Simulation summary

Task: estimate the ωB97M-V//ωB97X-D3(BJ) result for the unimolecular decomposition of CF$_2$ClCF$_2$Cl to 2 CF$_2$Cl in the gas phase (parent molecule: 1,2-dichlorotetrafluoroethane) (remark: not checked against measurements).
Answer: bond dissociation energy (BDE) at 0 K 3.84 eV

Task: estimate the r²SCAN-D4//ωB97X-D3(BJ) result for the dissociation of gaseous Sc(NH$_2$)$_3$ into Sc(NH$_2$)$_2$ and NH$_2$ (remark: not checked against measurements).
Answer: bond dissociation energy (BDE) at 0 K 4.22 eV